Computed values

| Crystal | Space group | Method | Lowest photon energy with direct absorption coefficient α_dir ≥ 1 μm⁻¹ [eV] | Calculated absorption edge offset above E_g [eV] | Lowest photon energy with direct absorption coefficient α_dir ≥ 10 μm⁻¹ [eV] | Coefficient of direct absorption for 589 nm light [per μm] | Maximum theoretical PV efficiency for a 0.5-micrometer-thick absorber (direct absorption only) [%] |
|---|---|---|---|---|---|---|---|
| TlSi3BO8 | No. 2 | r2SCAN shifted to the HSE06 gap | 5.78 | 0.03 | 6.08 | 0.00 | 0.0 |
| C6H12MgO14P2 | No. 2 | r2SCAN+rVV10 shifted to the HSE06 gap | 4.75 | 0.03 | 4.92 | 0.00 | 0.0 |
| HfSnSi2O7 | No. 5 | r2SCAN shifted to the HSE06 gap | 4.18 | 0.02 | 4.68 | 0.00 | 0.0 |
| thallium mercury nickel chloride (Tl2Hg2NiCl8) | No. 2 | r2SCAN+U+rVV10 shifted to the HSE06 gap | 3.76 | 0.54 | 4.37 | 0.00 | 0.7 |
| C30H22Fe2N4O4 | P-1 | r2SCAN+rVV10 shifted to the HSE06 gap | 4.76 | 0.02 | 5.91 | 0.00 | 0.0 |
| CdSiN2 | Pna21 | r2SCAN shifted to the HSE06 gap | 3.79 | 0.99 | 4.45 | 0.00 | 0.3 |
| MgSO4·4H2O | No. 14 | r2SCAN+rVV10 shifted to the HSE06 gap | 8.04 | 0.61 | 9.37 | 0.00 | 0.0 |
| monoclinic K3NaCr2O8 | - | r2SCAN shifted to the HSE06 gap | 4.57 | 0.11 | 4.62 | 0.00 | 0.0 |